Simulation summary

| Compound | Space group | Method | Result |
|---|---|---|---|
| B2 ScCd | - | PET-OMat-S (machine-learned potential) | G_VRH 32.51 GPa; isotropic Young's modulus in the Voigt–Reuss–Hill (VRH) scheme 83.67 GPa; single-crystal elastic constant C11 85.31 GPa; single-crystal elastic constant C12 55.54 GPa; single-crystal elastic constant C44 54.45 GPa; Poisson's ratio from the Hill-averaged bulk and shear moduli 0.287 |
| W3Mo2N5 (tungsten molybdenum nitride) | Amm2, orthorhombic | PET-OMat-S (machine-learned potential) | G_VRH 133.2 GPa; isotropic Young's modulus in the Voigt–Reuss–Hill (VRH) scheme 355.3 GPa |